Formula  Symmetry  Case  Theory  Remark  Formation enthalpy [eV]
tetragonal MnPdSrGe₂  No. 119  neutral manganese-on-palladium antisite defect, 25-atom cell, from the pure elements  mBEEF  doubtful: it includes the strain energy of another functional's geometry  1.29
K2PtCl6-type HfRb₂Cl₆  -  neutral hydrogen interstitial, 36-atom cell, from the pure elements  hybrid DFT (HSE06)  doubtful: it includes the strain energy of another functional's geometry  3.15
TaTe3  P21/m  neutral Ta interstitial, 32-atom cell, Ta-rich  PET-OMat-S+D3(BJ) (machine-learned potential)  -  0.67
Ca4Cu3Al  Pmm2  neutral Al vacancy, 32-atom cell, from the pure elements  optB88-vdW  -  0.82
orthorhombic SnSrSeTe  No. 25  neutral tin-on-strontium antisite defect, 32-atom cell, from the pure elements  DFT (r2SCAN)  -  3.88
orthorhombic GaZn₃Sr₄  No. 25  neutral missing strontium atom (next to 2 Ga and 5 Zn), 32-atom cell, from the pure elements  MACE-MPA-0 (machine-learned potential)  doubtful: it relaxed to a cell whose proportions differ from the given one's by over 8%  1.62
monoclinic Rb₂Se₅  No. 12  neutral missing selenium atom (4-fold site), 28-atom cell, Se-rich  hybrid DFT (HSE06)  doubtful: it includes the strain energy of another functional's geometry  1.42
Ba2Bi  I4/mmm  neutral Bi vacancy, 30-atom cell, Bi-rich  PET-OMat-S (machine-learned potential)  -  2.97
Bi2Pd  Fm-3m  neutral Pd-on-Bi antisite, 24-atom cell, Pd-rich  DFT (LDA)  -  0.73
trigonal Zr₅Sb₃S  No. 162  neutral missing zirconium atom (17-fold site), 54-atom cell, from the pure elements  DFT (r2SCAN)  -  1.36
monoclinic Hf₄MgS₈  No. 12  neutral missing hafnium atom (site 1 of 2), 26-atom cell, from the pure elements  SevenNet-0 (machine-learned potential)  -  4.10
monoclinic Sb₂STe₂  No. 8  neutral sulfur self-interstitial, 30-atom cell, from the pure elements  HSE06+D3(BJ)  doubtful: it includes the strain energy of another functional's geometry  0.61
Sn3Ge3STe5  P1  neutral Sn vacancy (next to 6 Te), 24-atom cell, from the pure elements  DFT (PBEsol)  -  0.72
monoclinic VW₃S₄Se₄  No. 8  neutral sulfur-on-selenium antisite defect (site 4 of 4), 24-atom cell, from the pure elements  rev-vdW-DF2  doubtful: it includes the strain energy of another functional's geometry  -0.67
orthorhombic TlAgS  No. 62  neutral thallium self-interstitial, 24-atom cell, from the pure elements  SevenNet-l3i5 (machine-learned potential)  -  0.96
CsRbH2  Cmmm  neutral Cs-on-Rb antisite, under +1.2% of biaxial strain in the (110) plane, 32-atom cell, from the pure elements  AM05  -  -0.02